First-principles data

Crystal	Case	Theory	¹⁷O isotropic hyperfine coupling constant [MHz]	¹⁷O anisotropic HFCC A_aniso (A∥ = A_iso + 2A_aniso) [MHz]	¹⁷O quadrupole coupling constant [MHz]	EFG asymmetry parameter η	Voronoi spin population of the atom [electrons]	s contribution to the site's PAW-sphere spin magnetisation [electrons]
m-HfO2	Mg_Hf–Cu_i, charge 0, spin 1/2, about C1 symmetry, nucleus: O with 1 Cu at 1.91 Å, 2 Hf at 2.07 to 2.16 Å and 1 Mg at 2.14 Å, 1.91 Å from the atom with the most spin	HSE06 hybrid DFT	-43.9	-14.9	-3.40	0.51	0.083	0.006
corundum (Al2O3)	point defect Sc_Al, charge -1, spin 1/2, about C1 symmetry, nucleus: O with 3 Al at 1.81 to 1.95 Å and 1 Sc at 2.19 Å, 2.19 Å from the atom with the most spin, the 3rd highest in isotropic coupling's size of 3 such	HSE06 hybrid DFT	-6.03	-1.43	2.94	0.71	0.018	0.001